hydroxylated monoclinic HfO2 (-111) facet with 2.3 terminal OH and 2.3 μ-OH groups per nm², adsorbed product of the step O-Hf(NEtMe)3* + O3 → O-Hf(NEtMe)2(NMeCHMe-OOOH)* (earlier: Hf(NEtMe)4 binds at O-H and loses NEtMe as HNEtMe), surface coverage 0.76 nm⁻²; r2SCAN on r2SCAN+rVV10 geometries (remark: the product may have lower forms); E_vac(with adsorbate) − E_vac(without adsorbate): -0.72 eV
α-cristobalite SiO2(101) with 4.9 Q³ silanols/nm², adsorbed product of the step O-SiMe3* + ZnEt2 → O-ZnEt* + SiMe3Et (earlier: SiMe3(NMe2) binds at O-H and loses NMe2 as HNMe2), surface coverage 0.61 nm⁻²; r2SCAN on r2SCAN+rVV10 geometries (remark: the product may have lower forms); E_vac(with adsorbate) − E_vac(without adsorbate): -0.24 eV
β-Si3N4(0001) with 6.0 NH2 and 6.0 NH per nm², adsorbed product of the step Hf-N-H* + TaCl5 → Hf-N-TaCl4* + HCl (earlier: HfCl4 binds at N-H and loses Cl as HCl, then NH3 replaces the grafted group's Cl with NH2, releasing HCl (three times)), coverage 0.67 per nm²; r2SCAN on r2SCAN+rVV10 geometries (remark: the product may have lower forms); E_vac(with adsorbate) − E_vac(without adsorbate): 2.28 eV
bare Si(100), with buckled dimers (p(2×2)), reacted PCl3 (split into P (on Si) and 3 × Cl (on Si)), coverage 0.85 per nm²; r2SCAN on r2SCAN+rVV10 geometries (remark: other products may be lower); E_vac(with adsorbate) − E_vac(without adsorbate): 0.40 eV
Al2O3 (amorphous, 7.2 surface OH per nm²), intact adsorbed butanal, surface coverage 0.90 nm⁻²; r2SCAN on r2SCAN+rVV10 geometries (remark: one small patch, and a learned potential made the glass; the surface is metastable, as it has a lower form); E_vac(with adsorbate) − E_vac(without adsorbate): -0.87 eV
Ge(100)(2×1) with 0.5 ML OH and 0.5 ML H paired on each dimer, with OH confined to one side of the row, adsorbed product of the step O-H* + BCl3 → O-BCl2* + HCl, surface coverage 0.78 nm⁻²; r2SCAN on r2SCAN+rVV10 geometries (remark: the product may have lower forms); E_vac(with adsorbate) − E_vac(without adsorbate): 0.35 eV
InGaZnO4 (amorphous, 6.9 surface OH per nm²), adsorbed product of the step O-H* + WF6 → O-WF5* + HF, surface coverage 0.86 nm⁻²; r2SCAN on r2SCAN+rVV10 geometries (remark: one small patch, and a learned potential made the glass; the surface is metastable, as it has a lower form; the product may have lower forms); E_vac(with adsorbate) − E_vac(without adsorbate): 0.70 eV